Computed values

crystal & space group & case & method & result \\
\hline
tetragonal La2Ir3CuTl4 & P-4m2 & - & HSE06 & density of states within about 0.2 eV of the Fermi energy 0.360 states/eV per atom \\
6R-tantalum diselenide & R3m & (0001) in-plane biaxial strain of +1%, no out-of-plane cell relaxation & r²SCAN+rVV10 & density of states within about 0.2 eV of the Fermi energy 0.616 states/eV per atom; energy relative to the unstrained structure 2.797 meV/atom; direction-averaged in-plane stress σip (positive for tension) 1.969 GPa \\
Ag8Cu & P-3m1 & - & SG4 & density of states within about 0.2 eV of the Fermi energy 0.267 states/eV per atom \\
hexagonal YZnSn & P6_3/mmc & ε_biax = -0.5% in the (0001) plane & AM05 & density of states within about 0.2 eV of the Fermi energy 0.473 states/eV per atom \\